DFT results

formula, symmetry, theory, elastic constant C11 [GPa], elastic constant C12 [GPa], elastic constant C13 [GPa], elastic constant C22 [GPa], elastic constant C23 [GPa], elastic constant C33 [GPa]
In2Sr8P, "C2/m, no. 12", r2SCAN, 23.1, 14.7, 14.7, 30.4, 10.6, 22.2